First-principles data

Calculations on BaCdLa2O5 (Immm) with PBEsol yield a volume of 16.6 Å³/atom.